HSE06-D3//r²SCAN+rVV10 gives MeOH adsorbed on fluorinated bixbyite In2O3(111), with 3.4 bridging F per nm² (coverage 0.56 × 10¹⁴ cm⁻², molecular state) (remark: not checked against measurements) an adsorption energy, defined as E(adsorbate/surface) − E(surface) − E(free adsorbate) of -1.27 eV.
PBEsol + Landauer transport predicts that the bcc W(110)/Cl/bcc W(110) junction with 3.5 Cl atoms per nm² (listed in order from bottom to top, close-packed rows aligned in plane) (remark: the same calculation in r2SCAN missed its lab check on sharp joins of pure metals; an idealized interface; a lower structure may exist) has an area-normalized resistance of 0.814 fΩ m², an average electron reflection coefficient of 42.0 % and a G/A (Landauer) of 0.5160 ×10¹⁵ S/m².
r²SCAN with half a core hole gives an O atom (neighbours Zn at 1.95 Å (which has 4 O), Zn at 1.97 Å (4 O), In at 2.03 Å (6 O)) in non-crystalline In–Ga–Zn oxide with [In]:[Ga]:[Zn] = 1:3:6 (defect-free, melt-quenched sample 4, broadened by 1 eV, energy scale aligned to the experimental peak of ZnO) (remark: not checked against measurements; a learned potential made the glass) an O K-edge absorption cross section at the 1st of 4 peaks of 1.05 Mb, a σ$_{abs}$ at O K-edge peak 2 of 4 of 0.77 Mb, a peak absorption cross section σ$_{peak}$ at the oxygen K edge (3rd peak out of 4) of 0.71 Mb and a photoabsorption cross-section σ at O K-edge peak 4 of 4 of 0.58 Mb.
optB88-vdW//rev-vdW-DF2 gives CH$_2$OH(ads) → CH$_2$(ads) + OH(ads) on mixed-terminated (Al/Rh) RhAl(110) (remark: the same calculation in rev-vdW-DF2 missed its lab check) an intrinsic activation energy of the surface step, from the adsorbed reactant of 0.49 eV.
r²SCAN + one-dimensional multiphonon theory with HSE06 coupling predicts that interstitial nitrogen (N$_\text{i}$) in beta-Si$_3$N$_4$ (No. 176) (total magnetic moment 0 μB for q = -1 and 1 μB for q = -2, metastable configuration at q = -1) (remark: one charge is never the lowest (negative U); other routes probably dominate; such values missed their lab check badly, and real capture can be far faster) has a hole-capture cross section of the -2 charge state at 300 K, direct multiphonon process of 2e-17 cm².
r²SCAN ΔSCF on r²SCAN+rVV10 geometries gives a C atom (in C3H8AlO2; bonded to 3 H and C; one of 2 alike) of the adsorbed product of the step O-AlMe(OiPr)* + H2O → O-Al(OH)(OiPr)* + CH4 (earlier: AlMe2(OiPr) monomer binds at O-H and loses Me as CH4) on amorphous InGaZnO$_4$ surface at a coverage of 6.9 OH per nm² (θ = 0.86 nm⁻²) (remark: not checked against measurements; one small patch, and a learned potential made the glass; the surface is metastable, as it has a lower form; the product may have lower forms) a ΔE$_B$(C 1s) vs. C bonded to 3 H and C in AlMe2(OiPr)(g) of -0.54 eV, an initial-state part of the C 1s shift (relative to C bonded to 3 H and C in gaseous AlMe2(OiPr)) of 0.26 eV and a final-state (screening) part of the C 1s shift (relative to C bonded to 3 H and C in gaseous AlMe2(OiPr)) of -0.80 eV.
r²SCAN+rVV10 gives a 4-atom Pt cluster on bare GaN(10-10) (lowest flat-lying form) a shortest Pt-Pt bond length in the cluster of 2.53 Å, a d$_{min}$(N_surf) of 2.00 Å, a net Bader charge of the cluster of -0.39 e, a sum of the Hirshfeld spin moments of the cluster atoms of 0.0 Bohr magnetons and a cluster adhesion energy referenced to the unrelaxed gas-phase cluster in its supported shape (positive means bound) of 9.09 eV.
DFT-HSE06 predicts that a rhodium substitutional on zirconium (Rh$_\text{Zr}$) in m-ZrO$_2$ has a Rh–O nearest-neighbour bond length for charge -1 of 1.97 Å, a Δr(Rh) from the lattice site, q = -1 of 0.30 Å, a Rh–O nearest-neighbour bond length for charge -2 of 2.00 Å, a Δr(Rh) from the lattice site, q = -2 of 0.34 Å, a Rh–O nearest-neighbour bond length for charge -3 of 1.99 Å and a Δr(Rh) from the lattice site, q = -3 of 0.90 Å.
RPA+rSE@PBEsol//r²SCAN+rVV10 gives CO adsorbed on the hydroxylated monoclinic HfO$_2$ ($\bar{1}$11) surface (2.3 terminal OH/nm² and 2.3 bridging OH/nm²) (coverage 0.76 × 10¹⁴ cm⁻², molecular state) (remark: not checked against measurements) an adsorption energy, defined as E(adsorbate/surface) − E(surface) − E(free adsorbate) of -0.61 eV.
r²SCAN+rVV10 predicts that the reaction O-H* + GaCl3 → O-GaCl2* + HCl at a full inhibitor layer of (dimethylamino)trimethylsilane (bound by SiMe3(NMe2) + H* → SiC3H9* + C2H7N; 2.7 per nm²) on amorphous Al2O3 with 7.2 OH per nm² (1.11 nm² cell) (remark: one patch of a glass that a learned potential made; the slab has a lower form) has a Bader charge of the reacting O atom at the transition state of -1.50 e, a Bader charge of the reacting H atom at the transition state of 0.52 e, a Bader charge of the reacting Ga atom at the transition state of 1.79 e and a Bader charge of the reacting Cl atom at the transition state of -0.62 e.
ωB97M-V//ωB97X-D3(BJ) predicts that gaseous IrI4 (name: iridium tetraiodide) (remark: not checked against measurements; a ground state's spin is unsure) has an electron affinity (adiabatic) of 4.15 eV.
r²SCAN on r²SCAN+rVV10 geometries predicts that an unsupported slab model of β-Ga$_2$O$_3$(001) built from 6 cation layers of the C2/m crystal (2×1 slab supercell, top and bottom each binding 1 H$_2$O per 37 Å² cell, (hkl) in the 12.2 × 3.0 × 5.8 Å setting) (remark: not checked against measurements) has an energy relative to the bulk β (C2/m) phase and free H2O at 0 K of 120.9 meV per cation.
scalar-relativistic MP2 gives an isolated system of one neutral boron atom and one neutral gold atom (lowest state found, referenced to the free atoms) (remark: not checked against measurements) a potential energy of interaction with the atoms 1.1 Å apart of 23.61 eV, a potential energy of interaction with the atoms 1.2 Å apart of 12.50 eV, a potential energy of interaction with the atoms 1.3 Å apart of 5.514 eV, a potential energy of interaction with the atoms 1.4 Å apart of 1.132 eV, a potential energy of interaction with the atoms 1.5 Å apart of -1.549 eV and a potential energy of interaction with the atoms 1.6 Å apart of -3.094 eV.
r²SCAN+rVV10 predicts that layered hexagonal (held flat) Al0.83Sc0.17N with O on 12.5% of the anion sites and compensating vacancies on 4.17% of the cation sites (stress-free, one quasi-random Al38Sc8N42O6 cell) has an effective number of nearest neighbors of O of 3.4 and a mean bond length of oxygen atoms of 1.923 Å.
scalar-relativistic r²SCAN predicts that an isolated system of one neutral niobium atom and one neutral cadmium atom (lowest-energy state found, μ > 0 for Cd(δ+) polarity) has a dipole moment function μ(R) at R = 1.3 Å of -2.51 D, a dipole moment function μ(R) at R = 1.4 Å of -2.41 D, a dipole moment function μ(R) at R = 1.5 Å of -2.25 D, a dipole moment function μ(R) at R = 1.6 Å of -2.11 D, a dipole moment function μ(R) at R = 1.8 Å of -1.72 D and a dipole moment function μ(R) at R = 2 Å of -1.13 D.
DFT-HSE06 predicts that a regular C-C bond with added 2 H near the interface of SiO2 on the polar faces of 4H-SiC (model 4) (1.1 Å from the SiO$_2$/4H-SiC(0001) Si-face interface (interface 1), on the 4H-SiC side) (remark: one site in one model; this method missed its lab check) has an isotropic C$\bar{1}$3 HFC of the atom with the most spin, q = +1 of 104.7 MHz.
ωB97M-V/C-PCM//B3LYP-D4 predicts that the aqueous oxidation of the Ge-Si bond of Ge(SiH3)2F-SiH3 (a cluster model of SiGe) by HO2⁻ (3 further explicit waters, etchant at 1 mol/L, multistep oxidation) (remark: this method missed its lab check; ωB97M-V's barriers for Ge and SiGe are far above those from measured etch rates) has a Δ‡G at 25 °C (greatest increase from the reactants or any preceding local minimum, counting those off the path) of 33.6 kJ mol⁻¹ and a log₁₀(k$_{TST}$/s⁻¹) per bond (25 °C, [etchant] = 1 M) of 6.9.
B2GP-PLYP-D3(BJ)//ωB97X-D3(BJ) predicts that the gas-phase ion-pair formation e⁻ + isoprene → CH3C(CH2)CCH2⁺ + H⁻ + e⁻ (parent molecule: 2-methyl-1,3-butadiene) (remark: not checked against measurements) has a thermochemical threshold at 0 K of 10.92 eV.
PBEsol on r²SCAN+rVV10 geometries gives a free-standing (001) film of 6 cation layers cut from tetragonal (P42/nmc) Hf0.5Zr0.5O2 (indexed on a 3.6 × 3.6 × 5.2 Å cell, Hf and Zr in alternate planes, at -1.5% biaxial strain, bare) (remark: not checked against measurements) a γ$_{surf}$ (mean of both faces, relative to the equally strained crystal) of 1.36 J/m², an energy relative to the unstrained bulk monoclinic (P21/c) phase of 483.0 meV per cation, a bulk energy difference ΔE (equally strained parent crystal minus unstrained monoclinic P21/c) of 129.7 meV per cation and an absolute electrostatic potential energy difference between the vacuum regions on either side of the slab of 0.00 eV.
DFT-r2SCAN gives amorphous indium gallium zinc oxide (In:Ga:Zn = 5:1:6 in atomic ratio) with interstitial hydrogen (site average, E$_F$ at the conduction-band edge, referenced to ½H$_2$) (remark: a learned potential made the glass; not checked against measurements) a formation energy of the defect in the +1 charge state of -1.08 eV and a ΔE$_f$ for q = -1, considering only hydridic H for q = -1 of 1.32 eV.
r²SCAN+rVV10 gives NF$_3$ on hydroxylated anatase TiO$_2$(001) with 4.7 terminal OH per nm² (coverage 0.78 × 10¹⁴ cm⁻², molecular state) (remark: the real surface's reconstruction is left out; at best metastable, as a reacted form is lower in r2SCAN+rVV10) a smallest interatomic distance between non-bonded adsorbate F and surface Ti atoms of 3.43 Å and a largest change in fluorine-nitrogen bond length on adsorption of 0.020 Å.
r²SCAN-D4//ωB97X-D3(BJ) predicts that gaseous Mg(O2CH) (name: (formato)magnesium) (remark: not checked against measurements) has a vertical ionization potential of 7.17 eV, an adiabatic ionization energy (AIE) of 7.04 eV, an electron affinity (vertical) of 0.74 eV, an electron affinity (adiabatic) of 0.88 eV and an anion vertical electron detachment energy (VEDE) of 1.06 eV.
DFT-HSE06 predicts that tetragonal (P42/nmc) Hf$_{0.5}$Zr$_{0.5}$O$_2$ doped with Sc on 6.25% of the cation sites, with compensating vacancies on 1.56% and uncompensated vacancies on 3.12% of the O sites (zero pressure, one Hf$_{15}$Zr$_{15}$Sc$_2$O$_{61}$ SQS) (remark: not checked against measurements; the tetragonal cell is distorted, and is tetragonal only on average) has a one third of the trace of the optical dielectric tensor of 4.87.
r²SCAN+rVV10 gives P21/c Hf$_{0.5}$Zr$_{0.5}$O$_2$ with 6.25% of the cations replaced by Sc, charge-balanced by O vacancies at 1.56% site concentration (ε$_{xx}$ = ε$_{yy}$ = -2% referred to the polar phase's (111) plane, this phase's own lowest-energy orientation, one SQS realization, Hf$_{15}$Zr$_{15}$Sc$_2$O$_{63}$) (remark: the monoclinic phase is strongly distorted) an average transverse effective charge Z*$_T$ of Sc of 3.91 e, an average transverse effective charge Z*$_T$ of Hf of 5.17 e, an average transverse effective charge Z*$_T$ of Zr of 5.27 e and an average transverse effective charge Z*$_T$ of O of -2.61 e.